DFT results

* triclinic SbScSe$_{2}$Te (P1), neutral interstitial Se, 40-atom host supercell: HSE06+D3(BJ) calculated max. energy gap near E$_{F}$ 1.234 eV, calculated gap between the highest occupied and lowest unoccupied levels 1.234 eV
* monoclinic Cd$_{2}$SnTe$_{5}$Zn$_{2}$ (Cm): OFR2 calculated max. energy gap near E$_{F}$ 0.973 eV, calculated gap between the highest occupied and lowest unoccupied levels 0.973 eV
* monoclinic BiISe (P2$_{1}$/m), S on the I site, substituted fraction x = 1/8: HSE06+D3(BJ) calculated max. energy gap near E$_{F}$ 1.844 eV, calculated gap between the highest occupied and lowest unoccupied levels 0.000 eV [measured: undoped BiISe (Pnma): optical gap 1.28 eV (optical absorption)]
* Br$_{6}$CdV$_{2}$, two-dimensional (2D) nanosheet: r²SCAN calculated max. energy gap near E$_{F}$ 2.183 eV, calculated gap between the highest occupied and lowest unoccupied levels 2.183 eV
* monoclinic LaO$_{12}$Sc$_{4}$Y$_{3}$ (Pm), Hf on the Sc site (site 1 of 2), substituted fraction x = 1/8: HSE06 calculated max. energy gap near E$_{F}$ 5.938 eV, calculated gap between the highest occupied and lowest unoccupied levels 0.000 eV
* monoclinic AgLaSe$_{3}$Sr (C2/m), Y on the La site, substituted fraction x = 1/6: HSE12 calculated max. energy gap near E$_{F}$ 2.099 eV, calculated gap between the highest occupied and lowest unoccupied levels 2.099 eV
* Cd2SSe (I212121): r²SCAN calculated max. energy gap near E$_{F}$ 1.251 eV, calculated gap between the highest occupied and lowest unoccupied levels 1.251 eV
* Rb2Se2O7 (C2/c), Cl substituting for O (site 1 of 4), 1 in 28: PBEsol (remark: doubtful) calculated max. energy gap near E$_{F}$ 1.517 eV